With optB88-vdW, we obtain for Pd<sub>3</sub>V<sub>2</sub>S<sub>8</sub> (P-3m1, #164) (remark: doubtful: it includes the strain energy of another functional's geometry) an energy of formation of -0.75 eV per atom.